amorphous InGaZnO4, O atom (bonded to 3 In and 1 Ga; 2.61 Å from the defect) at an O vacancy holding one H (charge +1; as H on metal; the missing O was bonded to 1 In and 3 Zn; nearest metals Zn at 1.9 Å, Zn at 2.0 Å, In at 2.0 Å, Zn at 2.8 Å and Zn at 3.3 Å) by LAK on r2SCAN geometries (remark: such values missed their lab check; a learned potential made the glass; includes a lasting rearrangement of the glass) → ¹⁷O quadrupolar coupling constant C_Q -2.61 MHz